First-principles data

crystal	space group	theory	result
TlScVCl6	P-31c	r2SCAN+U+rVV10	⟨V_Bader⟩(Tl) 32.9 Å³; ⟨V_Bader⟩(Sc) 9.6 Å³; ⟨V_Bader⟩(V) 11.3 Å³; ⟨V_Bader⟩(Cl) 31.2 Å³
HfTi2InB	P4/mmm	r²SCAN	R(450 nm) 56 %; R(550 nm) 53 %; R(633 nm) 48 %; R(650 nm) 47 %
FrTiVF6	Imma, #74	r2SCAN+U	unsigned on-site spin magnetic moment (Ti, w/ SOC) 0.75 Bohr magnetons; unsigned on-site spin magnetic moment (V, w/ SOC) 2.24 Bohr magnetons; net spin magnetic moment including spin–orbit interaction 4.00 μB per formula unit
YCuMg30O32	P4/mmm, #123	r²SCAN	ΔH_f -2.90 eV per atom
RbNaBeBr4	P21/m	r2SCAN+rVV10	m_e* at 17° from c 0.33 mₑ; m_n* at 17° to the bc-plane normal 0.35 mₑ; effective mass of electrons along the crystallographic b axis 0.36 mₑ
MnPd2Zn	Pmmm	r²SCAN	mean Bader charge on manganese atoms 0.84 e; mean Bader charge on palladium atoms -0.63 e; mean Bader charge on zinc atoms 0.41 e
Ba2Cu2ThSe5	C2/m, #12	r2SCAN+rVV10	bulk modulus K 50 GPa
La10Au3As8O10	I4/m, #87	r²SCAN	⟨V_Bader⟩(La) 20.4 Å³; ⟨V_Bader⟩(Au) 26.3 Å³; ⟨V_Bader⟩(As) 27.5 Å³; ⟨V_Bader⟩(O) 15.4 Å³